Simulation summary

Crystal  Symmetry  System  Method  Remark  Surface energy γ [J m⁻²]
rhombohedral AuBiSn2  R3m, #160  (11-20)-oriented surface, slab thickness = 4.3 Å  r²SCAN  -  0.39
hexagonal TaTi5  P-62m, #189  (10-10)-oriented surface, slab thickness = 8.7 Å  GGA-PBEsol  doubtful: the cells may differ in a second way, such as a distortion that only some of them made, so their differences needn't come from the stated change  2.00
TlSe-type InTe2Tl  -  (101)-oriented surface, slab thickness = 5.4 Å  PET-OMat-S (machine-learned potential)  -  0.09
KSnF3  R-3  (10-11) surface, 16.0 Å film  SevenNet-0 (machine-learned potential)  -  0.30
orthorhombic FeNb8  Fmmm, #69  (010)-oriented surface, slab thickness = 14.5 Å  HSE06  doubtful: it includes the strain energy of another functional's geometry  2.42
RbSrCl2Br  P4/mbm  (101) surface, 9.4 Å film  LDA  doubtful: it includes the strain energy of another functional's geometry  0.35
tetragonal Hf2NiZr  P4/mmm, #123  (110)-oriented surface, slab thickness = 4.5 Å  r²SCAN  -  1.66
rhombohedral AsCaLaSe  R3m, #160  (11-20)-oriented surface, slab thickness = 8.6 Å  r2SCAN+SOC  doubtful: it includes the strain energy of another functional's geometry  0.99
Zr5Te4  I4/m  (001) surface, 5.7 Å film  HSE06  doubtful: it includes the strain energy of another functional's geometry  1.09
LaAg3In2  P63/mmc  (10-10) surface, 8.3 Å film  GGA-PBEsol  -  0.94
tetragonal AlTi2W  P4/mmm, #123  (110)-oriented surface, slab thickness = 4.6 Å  optB88-vdW  doubtful: it includes the strain energy of another functional's geometry  2.27
trigonal CuMgP2Y  P3m1, #156  (11-20)-oriented surface, slab thickness = 8.0 Å  WC  doubtful: it includes the strain energy of another functional's geometry  1.22
cubic AlMgPdPt  F-43m, #216  (110)-oriented surface, slab thickness = 17.4 Å  optB88-vdW  doubtful: it includes the strain energy of another functional's geometry  1.32
orthorhombic BBaPd4  Pnma, #62  (001)-oriented surface, slab thickness = 6.0 Å  GGA-PBEsol  -  1.10
trigonal GaY3Zn2  P-3m1, #164  (11-20)-oriented surface, slab thickness = 10.0 Å  PET-MAD-S 1.6 (machine-learned potential)  -  1.16
tetragonal C3Ti2V  I4/mmm, #139  (100)-oriented surface, slab thickness = 9.0 Å  MACE-MPA-0 (machine-learned potential)  -  3.17